First-principles data

Pd₄BiAs₃ (space group Imm2, #44) by PET-MAD-S 1.6 (machine-learned potential) → bulk modulus B0 110 GPa